Relaxed structures from a DFT study of the reaction Cu(P(CH3)3)(Cp)* → Cu(Cp)* + P(CH3)3* on Al-terminated θ-CuAl2(001) precovered with 3.3 (Cp) per nm²

They can include metastable forms and reference structures, such as a clean host or a free molecule. Learned potentials proposed many of the starting structures, and made any amorphous part.

A slab (Al80C30Cu30H30), relaxed in rev-vdW-DF2 with the first 60 atoms held:
170
Lattice="13.5152 0 0 0 13.5152 0 0 0 27.5" pbc="T T F"
Al 2.275 0.068 6
Al 5.474 0.428 6
Al 13.447 2.275 6
Al 3.131 2.635 6
Al 7.681 2.771 6
Al 10.88 3.131 6
Al 5.338 4.978 6
Al 8.537 5.338 6
Al 13.087 5.474 6
Al 2.771 5.834 6
Al 10.744 7.681 6
Al 0.428 8.041 6
Al 4.978 8.177 6
Al 8.177 8.537 6
Al 2.635 10.384 6
Al 5.834 10.744 6
Al 10.384 10.88 6
Al 0.068 11.24 6
Al 8.041 13.087 6
Al 11.24 13.447 6
Cu 0 0 7.218
Cu 9.461 1.352 7.218
Cu 5.406 2.703 7.218
Cu 1.352 4.055 7.218
Cu 10.812 5.406 7.218
Cu 6.758 6.758 7.218
Cu 2.703 8.109 7.218
Cu 12.164 9.461 7.218
Cu 8.109 10.812 7.218
Cu 4.055 12.164 7.218
Al 3.987 0.924 8.435
Al 7.186 1.284 8.435
Al 11.736 1.419 8.435
Al 1.419 1.779 8.435
Al 9.393 3.627 8.435
Al 12.591 3.987 8.435
Al 3.627 4.122 8.435
Al 6.826 4.482 8.435
Al 1.284 6.33 8.435
Al 4.482 6.69 8.435
Al 9.033 6.826 8.435
Al 12.232 7.186 8.435
Al 6.69 9.033 8.435
Al 9.889 9.393 8.435
Al 0.924 9.529 8.435
Al 4.122 9.889 8.435
Al 12.096 11.736 8.435
Al 1.779 12.096 8.435
Al 6.33 12.232 8.435
Al 9.529 12.591 8.435
Cu 0 0 9.653
Cu 9.461 1.352 9.653
Cu 5.406 2.703 9.653
Cu 1.352 4.055 9.653
Cu 10.812 5.406 9.653
Cu 6.758 6.758 9.653
Cu 2.703 8.109 9.653
Cu 12.164 9.461 9.653
Cu 8.109 10.812 9.653
Cu 4.055 12.164 9.653
Al 8.023 13.057 10.746
Al 5.471 0.396 10.757
Al 13.475 2.257 10.818
Al 7.669 2.79 10.803
Al 10.932 3.092 10.797
Al 5.26 4.974 10.761
Al 8.52 5.33 10.774
Al 13.108 5.471 10.776
Al 0.441 8.029 10.785
Al 0.151 11.206 10.818
Al 2.308 0.091 10.865
Al 2.715 5.826 10.877
Al 10.672 7.687 10.869
Al 4.962 8.187 10.911
Al 5.839 10.733 10.894
Al 10.377 10.906 10.905
Al 11.233 13.443 10.946
Al 3.125 2.626 10.954
Al 8.102 8.528 10.978
Al 2.728 10.327 10.972
Cu 13.505 0.002 12.144
Cu 9.419 1.352 12.071
Cu 5.399 2.666 12.092
Cu 1.348 4.041 12.109
Cu 10.799 5.371 12.109
Cu 6.697 6.701 12.063
Cu 12.179 9.431 12.098
Cu 2.676 8.043 12.199
Cu 8.057 10.756 12.191
Cu 4.142 12.136 12.151
Al 7.084 1.002 12.901
Al 12.439 7.007 12.931
Al 9.289 3.587 13.04
Al 1.775 12.027 13.04
Al 12.551 3.868 13.052
Al 6.706 4.456 13.107
Al 4.437 6.463 13.08
Al 9.896 9.341 13.13
Al 12.215 11.665 13.143
Al 9.164 12.661 13.25
Al 4.204 0.804 13.271
Al 8.837 6.304 13.289
Al 11.609 1.371 13.383
Al 1.046 1.868 13.37
Al 3.583 3.902 13.421
Al 0.719 8.931 13.43
Al 6.694 8.854 13.446
Al 4.128 9.821 13.401
Al 1.508 6.072 13.533
Al 6.307 11.886 13.665
C 1.815 11.085 14.83
C 10.273 12.745 14.937
C 8.868 7.348 14.976
C 3.223 2.806 15.091
C 9.844 8.543 15.057
C 11.523 11.857 15.085
C 10.846 0.631 15.189
C 7.516 8.031 15.24
C 0.895 9.915 15.232
C 3.211 10.532 15.154
C 4.032 1.526 15.262
C 1.796 2.293 15.285
H 10.893 8.281 15.274
H 11.326 10.819 15.383
H 3.932 11.319 15.397
H 5.213 12.969 15.402
H 7.579 0.71 15.549
H 10.121 1.399 15.5
H 5.095 1.654 15.513
H 1.313 7.222 15.515
H 13.379 10.181 15.492
H 1.618 11.939 15.52
H 1.046 3.045 15.571
H 12.566 5.772 15.639
C 1.309 6.123 15.601
H 6.698 7.367 15.562
C 6.138 12.455 15.715
H 9.554 12.49 15.746
H 9.09 6.664 15.827
H 3.457 3.485 15.939
C 9.181 9.464 16
C 12.407 12.62 15.986
C 12.006 0.405 16.057
C 3.222 0.679 16.144
C 1.933 1.119 16.148
C 0.031 5.551 16.065
C 7.858 9.154 16.109
C 7.192 13.398 16.146
C 2.976 9.541 16.216
C 1.657 9.221 16.288
H 3.358 5.918 16.546
H 9.657 10.31 16.496
H 13.281 12.201 16.484
H 12.505 1.198 16.617
C 2.304 5.637 16.56
H 1.11 0.634 16.669
H 7.143 9.719 16.7
H 3.587 13.314 16.676
H 3.759 9.101 16.837
C 5.919 11.612 16.903
H 1.219 8.523 17.003
H 5.163 10.837 16.99
C 0.28 4.755 17.158
C 7.592 13.084 17.418
C 1.687 4.817 17.47
H 13.052 4.183 17.714
C 6.792 11.982 17.892
H 8.372 0.076 17.986
H 2.171 4.282 18.287
H 6.876 11.521 18.876
